Calculated properties

r2SCAN gives L12 TiPd3 (-3% biaxial strain in the (111) plane, other dimensions held) an average nearest-neighbor distance of 2.674 angstrom, a shortest Ti–neighbor distance in the first coordination shell of 2.674 angstrom and a d_max from Ti to its first coordination shell of 2.729 angstrom.
r2SCAN gives SrN6 (#11) (+1.5% uniaxial strain along [100], other dimensions held) an average nearest-neighbor distance of 1.395 angstrom, a shortest Sr–neighbor distance in the first coordination shell of 2.711 angstrom and a d_max from Sr to its first coordination shell of 2.982 angstrom.
r2SCAN gives TiMnO4 (#14) (+2% biaxial strain in the (001) plane, other dimensions held) an average nearest-neighbor distance of 1.910 angstrom, a shortest Mn–neighbor distance in the first coordination shell of 1.896 angstrom and a d_max from Mn to its first coordination shell of 1.953 angstrom.
r2SCAN+D3(BJ) gives HfTaNb2S8 (#12) (+3% biaxial strain in the (100) plane, other dimensions held) an average nearest-neighbor distance of 2.485 angstrom, a shortest S–neighbor distance in the first coordination shell of 2.436 angstrom and a d_max from S to its first coordination shell of 2.585 angstrom.
r2SCAN+D3(BJ) gives Pt3ZrTeSe7 (#156) (+3% uniaxial strain along [11-20], other dimensions held) an average nearest-neighbor distance of 2.578 angstrom, a shortest Se–neighbor distance in the first coordination shell of 2.520 angstrom and a d_max from Se to its first coordination shell of 2.714 angstrom.
r2SCAN predicts that MoN (#194) (+2.4% uniaxial strain along [1-100], other dimensions held) has an average nearest-neighbor distance of 2.166 angstrom, a shortest Mo–neighbor distance in the first coordination shell of 2.146 angstrom and a d_max from Mo to its first coordination shell of 2.232 angstrom.
PBEsol gives ordered In0.625Ga0.375Se (#6) (on the lattice of In5Ga3S8) an average nearest-neighbor distance of 2.509 angstrom and an average nearest-neighbor distance at the 3-coordinate Se site of 2.573 angstrom.
r2SCAN predicts that Y2WMoGe2C (#8) (on the lattice of Y2WMoSi2C) has an average nearest-neighbor distance of 2.309 angstrom and an average nearest-neighbor distance at the 4-coordinate Ge site of 2.553 angstrom.
r2SCAN gives Ba2In7Sn (P-4m2) (-1.5% uniaxial strain along [110], other dimensions held) an average nearest-neighbor distance of 3.074 angstrom, a shortest Sn–neighbor distance in the first coordination shell of 2.965 angstrom and a d_max from Sn to its first coordination shell of 2.965 angstrom.
r2SCAN predicts that NaSr2Fe2N3 (Cc) (on the lattice of NaBa2Fe2N3) has an average nearest-neighbor distance of 2.149 angstrom and an average nearest-neighbor distance at the 5-coordinate Sr site of 2.837 angstrom.
PBEsol predicts that BaCoNi3O8 (#166) (on the lattice of CaCoNi3O8) has an average nearest-neighbor distance of 1.885 angstrom and an average nearest-neighbor distance at the 6-coordinate Ba site of 2.440 angstrom.
r2SCAN predicts that ordered Sr2CaSn0.5Ge0.5Se4 (#12) (+3.6% shear strain between [001] and [010]) has an average nearest-neighbor distance of 2.969 angstrom, a shortest Sn–neighbor distance in the first coordination shell of 2.975 angstrom and a d_max from Sn to its first coordination shell of 3.083 angstrom.
PBEsol predicts that MoCoPt2 (#25) (spins 90° spiral) has an average nearest-neighbor distance of 2.664 angstrom.
PBEsol predicts that IrRhCoCu (#156) (spins tetrahedral) has an average nearest-neighbor distance of 2.556 angstrom.
r2SCAN predicts that Cu3AgSn5 (#119) (on the lattice of Cu3AgIn5) has an average nearest-neighbor distance of 2.668 angstrom and a mean first-shell distance at the Sn site of 2.858 angstrom.
r2SCAN gives orthorhombic perovskite SrMoO3 (#74) (+6.75% shear strain between [100] and [001]) an average nearest-neighbor distance of 2.116 angstrom, a shortest O–neighbor distance in the first coordination shell of 1.932 angstrom and a d_max from O to its first coordination shell of 2.053 angstrom.
PBEsol gives a free-standing 2D crystal of GeO an average nearest-neighbor distance of 2.071 angstrom, a thickness excluding van der Waals radii of 2.113 angstrom, a lattice parameter along the a axis of 3.564 angstrom and an average nearest-neighbor distance at the 4-coordinate Ge site of 2.071 angstrom.
r2SCAN predicts that W2GaC (#194) (on the lattice of Cr2GaC) has an average nearest-neighbor distance of 2.156 angstrom and an average nearest-neighbor distance at the 3-coordinate W site of 2.037 angstrom.
HSE06 gives Sr3Ti2O7 (#139) (on the lattice of Sr3Ge2O7) an average nearest-neighbor distance of 2.065 angstrom and an average nearest-neighbor distance at the 6-coordinate Ti site of 1.920 angstrom.
r2SCAN predicts that LTO La2CuO4 (+2% biaxial strain in the (001) plane, other dimensions held) has an average nearest-neighbor distance of 2.174 angstrom, a shortest O–neighbor distance in the first coordination shell of 1.930 angstrom and a d_max from O to its first coordination shell of 2.795 angstrom.
PBEsol predicts that MgMn3SSe3 (#156) (on the lattice of MgZn3SSe3) has an average nearest-neighbor distance of 2.420 angstrom and an average nearest-neighbor distance at the 4-coordinate Mn site of 2.431 angstrom.
rVV10 gives C22H12S2 (#4) (+4.5% shear strain between [010] and [100]) an average nearest-neighbor distance of 1.213 angstrom, a shortest H–neighbor distance in the first coordination shell of 1.089 angstrom and a d_max from H to its first coordination shell of 1.092 angstrom.
r2SCAN predicts that Ni3In (#221) (+4.5% shear strain between [001] and [110]) has an average nearest-neighbor distance of 2.574 angstrom, a shortest Ni–neighbor distance in the first coordination shell of 2.574 angstrom and a d_max from Ni to its first coordination shell of 2.657 angstrom.
HSE06 predicts that BaCuSeF (#129) (on the lattice of SrCuSeF) has an average nearest-neighbor distance of 2.518 angstrom and an average nearest-neighbor distance at the 4-coordinate Ba site of 2.558 angstrom.
r2SCAN predicts that AgCu4NiAl2 (Pm) (on the lattice of AgCu4NiSn2) has an average nearest-neighbor distance of 2.616 angstrom and an average nearest-neighbor distance at the 12-coordinate Al site of 2.747 angstrom.
r2SCAN+rVV10 predicts that ordered PdSe0.5S1.5 (#4) (-2.4% biaxial strain in the (001) plane, other dimensions held) has an average nearest-neighbor distance of 2.204 angstrom, a shortest Se–neighbor distance in the first coordination shell of 2.227 angstrom and a d_max from Se to its first coordination shell of 2.416 angstrom.
r2SCAN predicts that Y5PAs4 (Immm) (on the lattice of La5PAs4) has an average nearest-neighbor distance of 3.069 angstrom and an average nearest-neighbor distance at the 6-coordinate Y site of 3.086 angstrom.
r2SCAN predicts that ScCu7O12 (#204) (on the lattice of YCu7O12) has an average nearest-neighbor distance of 1.919 angstrom and an average nearest-neighbor distance at the 12-coordinate Sc site of 2.506 angstrom.
r2SCAN+D3(BJ) predicts that V2TeSe6 (#162) (on the lattice of Sn2TeSe6) has an average nearest-neighbor distance of 2.597 angstrom and an average nearest-neighbor distance at the 6-coordinate V site of 2.577 angstrom.
r2SCAN predicts that Bi2GeO5 (#36) (-3.6% uniaxial strain along [010], other dimensions held) has an average nearest-neighbor distance of 1.961 angstrom, a shortest O–neighbor distance in the first coordination shell of 1.728 angstrom and a d_max from O to its first coordination shell of 2.750 angstrom.
r2SCAN gives Sc3AsSeS (Imm2) (-1.5% biaxial strain in the (001) plane, other dimensions held) an average nearest-neighbor distance of 2.622 angstrom, a shortest Sc–neighbor distance in the first coordination shell of 2.592 angstrom and a d_max from Sc to its first coordination shell of 2.771 angstrom.
r2SCAN gives BaMnNiP2 (#119) (+3% shear strain between [001] and [100]) an average nearest-neighbor distance of 2.428 angstrom, a shortest Ba–neighbor distance in the first coordination shell of 3.286 angstrom and a d_max from Ba to its first coordination shell of 3.771 angstrom.